Computed values

Formula & Case & Theory & Remark & Result \\
\hline
amorphous Ga-Zn oxide (Ga:Zn = 5:1) & O atom (bonded to 3 Ga; 3.04 Å from the defect) at interstitial H (charge -1; as a hydroxyl; nearest metals Zn at 2.5 Å, Ga at 2.5 Å, Ga at 2.5 Å, Ga at 2.6 Å and Ga at 2.8 Å) & r2SCAN & such values missed their lab check; a learned potential made the glass; metals trap two of the electrons; includes a lasting rearrangement of the glass & ¹⁷O QCC (C_Q) 4.80 MHz; η (EFG) 0.64 \\
non-crystalline In-Zn oxide of metal composition In:Zn = 1:5 & O atom (neighbours Zn at 2.00 Å (which has 5 O), Zn at 2.01 Å (4 O), Zn at 2.11 Å (5 O), Zn at 2.12 Å (4 O), In at 2.24 Å (6 O); 3.9 Å from the defect) at interstitial H (charge -1; as H on metal; nearest metals Zn at 1.6 Å, Zn at 1.7 Å, Zn at 2.9 Å, Zn at 3.2 Å and Zn at 3.2 Å) & LAK on r²SCAN geometries & such values missed their lab check; a learned potential made the glass; usually not the lowest form at this charge; includes a lasting rearrangement of the glass; the sign means little, as η is near 1 & ¹⁷O QCC (C_Q) -2.19 MHz; η (EFG) 0.92 \\
In-Ga-Zn oxide (amorphous, 3:2:1 metal atomic ratio) & O atom (bonded to 3 In; 3.52 Å from the defect) at interstitial H (charge -1; as H on metal; nearest metals In at 1.8 Å, Zn at 2.1 Å, Ga at 2.7 Å, Zn at 3.1 Å and Ga at 3.5 Å) & r2SCAN & such values missed their lab check; a learned potential made the glass; usually not the lowest form at this charge & ¹⁷O QCC (C_Q) 6.21 MHz; η (EFG) 0.33 \\
In-Ga-Zn oxide (amorphous, 1:1:2 metal atomic ratio) & O atom (bonded to 4 Zn at 1.95 to 2.03 Å), pristine, quenched model 8 & r2SCAN & such values missed their lab check; a learned potential made the glass & ¹⁷O QCC (C_Q) -1.84 MHz; η (EFG) 0.46 \\
non-crystalline In-Ga oxide of metal composition In:Ga = 1:5 & O atom (bonded to 3 Ga; 1.54 Å from the defect) at interstitial H (charge -1; as a hydroxyl; nearest metals Ga at 2.5 Å, Ga at 2.5 Å, Ga at 2.6 Å, Ga at 2.6 Å and Ga at 2.9 Å) & LAK on r²SCAN geometries & such values missed their lab check; a learned potential made the glass; metals trap two of the electrons, and in HSE06 such forms are almost never as stable as charge +1; includes a lasting rearrangement of the glass & ¹⁷O QCC (C_Q) 2.98 MHz \\
a-In2O3 & O atom (bonded to 4 In; 3.52 Å from the defect) at two interstitial H from a split H2 (charge 0; as one H on metal and a hydroxyl; the metals nearest to either H are In at 1.9 Å, In at 2.1 Å, In at 2.6 Å, In at 2.6 Å and In at 3.1 Å) & HSE06 on r²SCAN geometries & such values missed their lab check; a learned potential made the glass; includes a lasting rearrangement of the glass & ¹⁷O QCC (C_Q) -3.26 MHz \\
In-Ga-Zn oxide (amorphous, 10:1:1 metal atomic ratio) & O atom (bonded to 2 In and 1 Ga; 3.87 Å from the defect) at an O vacancy (charge +2; the missing O was bonded to 4 In; nearest metals In at 2.2 Å, In at 2.4 Å, In at 2.7 Å, In at 2.8 Å and In at 3.5 Å) & r2SCAN & such values missed their lab check; a learned potential made the glass & ¹⁷O QCC (C_Q) -2.95 MHz; η (EFG) 0.78 \\
non-crystalline In-Ga oxide of metal composition In:Ga = 2:1 & O atom (bonded to 2 In and 1 Ga; 3.03 Å from the defect) at interstitial H (charge +1; as a hydroxyl; nearest metals Ga at 2.4 Å, In at 2.6 Å, Ga at 2.8 Å, Ga at 2.9 Å and In at 3.0 Å) & r2SCAN & such values missed their lab check; a learned potential made the glass & ¹⁷O QCC (C_Q) 5.32 MHz; η (EFG) 0.88 \\
non-crystalline Ga-Zn oxide of metal composition Ga:Zn = 1:5 & O atom (bonded to 1 Ga and 3 Zn; 2.44 Å from the defect) at an O vacancy holding one H (charge -1; as H on metal; the missing O was bonded to 5 Zn; nearest metals Zn at 2.0 Å, Zn at 2.0 Å, Zn at 2.2 Å, Zn at 2.4 Å and Zn at 2.5 Å) & HSE06 on r²SCAN geometries & such values missed their lab check; a learned potential made the glass; it may ionize in a larger cell; metals trap two of the electrons, and in HSE06 such forms are almost never as stable as charge +1 & ¹⁷O QCC (C_Q) -3.50 MHz \\
non-crystalline In-Zn oxide of metal composition In:Zn = 1:2 & O atom (bonded to 2 In and 2 Zn; 2.92 Å from the defect) at an O vacancy holding one H (charge +1; as H on metal; the missing O was bonded to 1 In and 3 Zn; nearest metals Zn at 1.7 Å, Zn at 2.0 Å, Zn at 2.3 Å, In at 2.8 Å and In at 3.1 Å) & LAK on r²SCAN geometries & such values missed their lab check; a learned potential made the glass; includes a lasting rearrangement of the glass; the sign means little, as η is near 1 & ¹⁷O QCC (C_Q) 2.60 MHz \\
non-crystalline In-Zn oxide of metal composition In:Zn = 2:1 & O atom (bonded to 4 In; 3.49 Å from the defect) at interstitial H (charge -1; as a hydroxyl; nearest metals Zn at 2.4 Å, Zn at 2.6 Å, In at 2.7 Å, In at 2.8 Å and In at 2.8 Å) & r2SCAN & such values missed their lab check; a learned potential made the glass; it may ionize in a larger cell; metals trap two of the electrons, and in HSE06 such forms are almost never as stable as charge +1 & ¹⁷O QCC (C_Q) 1.90 MHz; η (EFG) 0.84 \\
amorphous In-Ga-Zn oxide (In:Ga:Zn = 1:3:6) & O atom (bonded to 2 Ga and 1 Zn; 2.84 Å from the defect) at an O vacancy holding one H (charge -1; as H on metal; the missing O was bonded to 1 Ga and 3 Zn; nearest metals Ga at 1.8 Å, Zn at 2.0 Å, Zn at 2.0 Å, Zn at 2.6 Å and In at 3.3 Å) & r2SCAN & such values missed their lab check; a learned potential made the glass; it may ionize in a larger cell; metals trap two of the electrons, and in HSE06 such forms are almost never as stable as charge +1 & ¹⁷O QCC (C_Q) 4.27 MHz; η (EFG) 0.67 \\
In-Ga-Zn oxide (amorphous, 2:1:3 metal atomic ratio) & O atom (bonded to 2 In, 1 Ga and 1 Zn at 1.85 to 2.50 Å), pristine, quenched model 4 & r2SCAN & such values missed their lab check; a learned potential made the glass; the sign means little, as η is near 1 & ¹⁷O QCC (C_Q) 3.88 MHz; η (EFG) 0.98 \\
a-InGaZnO4 model prepared by cooling at 3 K/ps & O atom (bonded to 1 In, 1 Ga and 1 Zn; 3.27 Å from the defect) at an O vacancy holding one H (charge +1; as H on metal; the missing O was bonded to 1 In, 1 Ga and 1 Zn; nearest metals Zn at 1.8 Å, In at 2.0 Å, Ga at 2.5 Å, Ga at 3.3 Å and In at 3.7 Å) & LAK on r²SCAN geometries & such values missed their lab check; a learned potential made the glass & ¹⁷O QCC (C_Q) 5.04 MHz \\
amorphous In-Ga-Zn oxide (In:Ga:Zn = 3:1:1) & O atom (bonded to 3 In and 1 Zn; 3.37 Å from the defect) at an O vacancy (charge +2; the missing O was bonded to 3 In and 1 Zn; nearest metals In at 2.2 Å, In at 2.4 Å, Zn at 2.7 Å, In at 2.7 Å and Zn at 2.9 Å) & LAK on r²SCAN geometries & such values missed their lab check; a learned potential made the glass & ¹⁷O QCC (C_Q) 1.59 MHz \\
non-crystalline In-Zn oxide of metal composition In:Zn = 5:1 & O atom (bonded to 4 In; 2.78 Å from the defect) at an O vacancy (charge 0; the missing O was bonded to 3 In and 1 Zn; nearest metals In at 2.0 Å, In at 2.2 Å, In at 2.5 Å, Zn at 3.3 Å and In at 3.5 Å) & LAK on r²SCAN geometries & such values missed their lab check; a learned potential made the glass; it may ionize in a larger cell & ¹⁷O QCC (C_Q) -2.72 MHz \\